Computed values

| Formula | Space group | Case | measured | Theory | Result |
|---|---|---|---|---|---|
| GeLuNi | Pnma | - | - | r²SCAN | density 10.22 g/cm³; energy above competing phases -54 meV/atom; cohesive energy 5.12 eV/atom; states at Fermi level 0.45 per eV per atom |
| CrCuO3 | Pnma | - | - | r2SCAN+U | density 5.88 g/cm³; states at Fermi level 0.494 per eV per atom |
| Si3TcTi4 | I4/mcm | - | - | r²SCAN | density 5.27 g/cm³; energy above competing phases 53 meV/atom; cohesive energy 5.66 eV/atom; states at Fermi level 0.61 per eV per atom |
| FeGe4Mn | P4/nbm | - | - | r²SCAN | density 7.47 g/cm³; energy above competing phases 153 meV/atom; cohesive energy 3.83 eV/atom; states at Fermi level 0.35 per eV per atom |
| BaCuO6Si2 | I4/m | - | - | r²SCAN | density 4.21 g/cm³; energy above competing phases 7 meV/atom; cohesive energy 5.92 eV/atom |
| CuS3SrV | Cmcm | - | - | r²SCAN | density 4.38 g/cm³; energy above competing phases 56 meV/atom; cohesive energy 4.59 eV/atom |
| NaO3V | Cmcm | - | NaO3V (β, metamunirite, Pnma): density = 2.877 g/cm³ (synthetic, specific gravity) | r²SCAN | density 2.77 g/cm³; cohesive energy 5.34 eV/atom |
| AsCZr2 | R-3m | - | - | r²SCAN | density 6.76 g/cm³; energy above competing phases 61 meV/atom; cohesive energy 6.57 eV/atom; states at Fermi level 0.46 per eV per atom |
| IrSn4 | P3_121 | - | - | r²SCAN | density 9.49 g/cm³; energy above competing phases 13 meV/atom; cohesive energy 4.20 eV/atom; states at Fermi level 0.25 per eV per atom |
| B2BiF3O3 | P1 | - | - | r²SCAN | density 5.04 g/cm³; energy above competing phases 25 meV/atom; cohesive energy 5.42 eV/atom |
| AsInPd5 | P4/mmm | - | - | r²SCAN | density 10.60 g/cm³; energy above competing phases -45 meV/atom; cohesive energy 4.21 eV/atom; states at Fermi level 0.15 per eV per atom |
| FeMn5O8 | I-4m2 | - | - | r²SCAN | density 4.97 g/cm³; energy above competing phases 16 meV/atom; cohesive energy 5.10 eV/atom; states at Fermi level 0.23 per eV per atom |
| AsCsSn | C2/m | - | - | r2SCAN+rVV10 | density 5.06 g/cm³; energy above competing phases -8 meV/atom; cohesive energy 2.95 eV/atom |
| AlCa2MnO5 | Ima2 | - | - | PBE | density 3.66 g/cm³; energy above competing phases 6 meV/atom; cohesive energy 5.62 eV/atom |
| BaN6W3 | P6_3/mcm | - | - | r²SCAN | density 8.57 g/cm³; cohesive energy 5.90 eV/atom; states at Fermi level 0.54 per eV per atom |
| AcCl3 | P6_3/m | - | density = 4.81 g/cm³ (printed as specific gravity) | r2SCAN+rVV10 | density 4.84 g/cm³; energy above competing phases -1471 meV/atom; cohesive energy 4.91 eV/atom |
| O3W | R3 | - | O3W (P21/c): density = 7.16 g/cm³ | r2SCAN+D4 | density 7.28 g/cm³ |
| Sc5MnGe3 | P63/mcm | - | - | r²SCAN | density 4.77 g/cm³; cohesive energy 4.52 eV/atom; states at Fermi level 0.62 per eV per atom |
| AgLi2Sn | F-43m | - | - | r²SCAN | density 5.70 g/cm³; cohesive energy 2.69 eV/atom; states at Fermi level 0.26 per eV per atom |
| AlMgPd2 | Fm-3m | spin polarization neglected | - | r²SCAN | density 7.40 g/cm³; cohesive energy 4.21 eV/atom; states at Fermi level 0.36 per eV per atom |
| CaGeRu | P4/nmm | - | - | PBEsol | density 5.86 g/cm³; states at Fermi level 0.39 per eV per atom |
| AsBaNi | P-6m2 | - | - | r2SCAN+rVV10 | density 6.37 g/cm³; energy above competing phases 79 meV/atom; cohesive energy 4.22 eV/atom; states at Fermi level 0.79 per eV per atom |
| BRu | I4_1md | - | - | r²SCAN | density 9.18 g/cm³; energy above competing phases 80 meV/atom; cohesive energy 6.52 eV/atom; states at Fermi level 0.61 per eV per atom |
| B2BeO4 | I-4 | - | - | r²SCAN | density 3.25 g/cm³; energy above competing phases 62 meV/atom; cohesive energy 6.58 eV/atom |